Crystal	Symmetry	System	Method	Remark	Principal HFCC A(⁷³Ge), smallest in magnitude [MHz]	Intermediate-magnitude principal value of the ⁷³Ge hyperfine tensor [MHz]	⁷³Ge principal hyperfine coupling constant (largest in magnitude) [MHz]
Ge	-	Zn at an interstitial site, at the measured lattice, charge +1, spin 1/2, about Td symmetry, nucleus: Ge with 4 Ge at 2.44 to 2.45 Å, 5.02 Å from the atom with the most spin, mean of 4 alike	HSE	probably depends on the cell's size; the isotropic part lacks core polarization	-31.3	-31.3	-39.8
hexagonal La₂O₃	P3̄m1, No. 164	F-Ge pair (F_O–Ge_La), charge -1, spin 1/2, on the O site with 4 La at a mean 2.39 Å, about C1 symmetry, nucleus: Ge with 2 O at 1.93 to 1.99 Å and 1 La at 3.24 Å, part of the defect and with the most spin	HSE	this charge is never the stable one; the isotropic part lacks core polarization	-9.05	69.3	71.8
alpha-quartz GeO₂	P3₁21, No. 152	F-Y pair (F_O–Y_Ge), charge +1, spin 1/2, about C1 symmetry, nucleus: Ge with 4 O at 1.73 to 1.74 Å, 4.41 Å from the atom with the most spin	HSE	the isotropic part lacks core polarization	0.74	0.79	0.80
zinc-blende Si₀.₅Ge₀.₅	-	vanadium at an interstitial site, an ordered alloy, charge +2, spin 3/2, about Td symmetry, nucleus: Ge with 4 Si at 2.39 to 2.40 Å, 4.91 Å from the atom with the most spin, mean of 4 alike	HSE	the isotropic part lacks core polarization	-2.99	-2.99	-4.16